* Ba2Cd4InSi3 (P-4m2): PBEsol frequency of the lowest Γ-point optical mode (negative values denote imaginary frequencies) 23.20 cm-1
* YGeSi (Cmcm): PBEsol frequency of the lowest Γ-point optical mode (negative values denote imaginary frequencies) 86.11 cm-1
* Cd₂LaAuTe₄ (P2/m): PET-OMat-S (machine-learned potential) frequency of the lowest Γ-point optical mode (negative values denote imaginary frequencies) -48.27 cm-1
* Nb₂GaAl₃ (R3̄m): HSE06 frequency of the lowest Γ-point optical mode (negative values denote imaginary frequencies) 92.84 cm-1
* Fe7Pt (Pmmm): HSE06 frequency of the lowest Γ-point optical mode (negative values denote imaginary frequencies) 77.99 cm-1
* Ba₂MgAs₂ (Cmc2₁): PET-OMat-S (machine-learned potential) frequency of the lowest Γ-point optical mode (negative values denote imaginary frequencies) 54.97 cm-1
* LuIrAl (P6̄2m), (0001) biaxial strain, ε = -3.6%: r2SCAN frequency of the lowest Γ-point optical mode (negative values denote imaginary frequencies) 74.01 cm-1
* C₁₂H₉NOS₂ (P2₁/c), under 2 GPa pressure: rVV10 (remark: doubtful: the cell isn't fully relaxed) frequency of the lowest Γ-point optical mode (negative values denote imaginary frequencies) 18.16 cm-1
* Ga₂Al₄P₅As (P3m1): PBEsol frequency of the lowest Γ-point optical mode (negative values denote imaginary frequencies) 51.74 cm-1, mean high-frequency relative permittivity 9.332, onset of the high-absorption region (α ≥ 10/μm) 2.753 eV, optical reflectivity at a wavelength of 589 nm 32.31 %, 589 nm refractive index 3.634, extinction coefficient κ (λ = 589 nm) 0.057
* CsLaCdSe₃ (Cmcm): PET-OMat-S (machine-learned potential) frequency of the lowest Γ-point optical mode (negative values denote imaginary frequencies) 25.50 cm-1
* Fe₄Co₃Pd (I4/mmm): MACE-MPA-0 (machine-learned potential) (remark: doubtful: it relaxed to a cell whose proportions differ from the given one's by over 8%) frequency of the lowest Γ-point optical mode (negative values denote imaginary frequencies) 142.7 cm-1
* Mo5RuGe2 (P-4m2): PBEsol frequency of the lowest Γ-point optical mode (negative values denote imaginary frequencies) 107.1 cm-1
* Ba2HfO4 (I4/mmm), -0.5% biaxial strain in the (110) plane: PBEsol frequency of the lowest Γ-point optical mode (negative values denote imaginary frequencies) 83.33 cm-1, mean high-frequency relative permittivity 4.453, orientationally averaged refractive index in the long-wavelength limit 2.110
* Hf₃Pt₂PdAl₃ (P6̄2m): PBEsol frequency of the lowest Γ-point optical mode (negative values denote imaginary frequencies) 104.4 cm-1
* CCl₃F₃Si (C2/m), under 1 GPa pressure: r²SCAN+D3(BJ) frequency of the lowest Γ-point optical mode (negative values denote imaginary frequencies) 21.24 cm-1
* NbMo4Co (F-43m): PBEsol (remark: not the ground state) frequency of the lowest Γ-point optical mode (negative values denote imaginary frequencies) 60.42 cm-1